According to r2SCAN on r2SCAN+rVV10 geometries, intact adsorbed TiI4 on amorphous SiO₂ with 4.1 OH groups/nm² (adsorbate coverage of 0.69 per nm²) (remark: one small patch, and a learned potential made the glass; the surface is metastable, as it has a lower form) has a shift of the vacuum level by the adsorbate (relative to the adsorbate-free surface) of 0.56 eV. At the r2SCAN on r2SCAN+rVV10 geometries level, intact adsorbed SiMe2(NMe2)2 on hydroxylated monoclinic HfO₂ (1̄11) facet with 2.3 terminal OH and 2.3 μ-OH groups per nm² (adsorbate coverage of 0.76 per nm²) shows a shift of the vacuum level by the adsorbate (relative to the adsorbate-free surface) of -0.77 eV. According to r2SCAN on r2SCAN+rVV10 geometries, the adsorbed product of the step O-H* + AlCl3 → O-AlCl2* + HCl on hydroxylated α-Al₂O₃(0001) slab carrying 15.3 bridging OH groups per square nanometer of surface (adsorbate coverage of 0.73 per nm²) (remark: the product may have lower forms) has a shift of the vacuum level by the adsorbate (relative to the adsorbate-free surface) of 1.41 eV.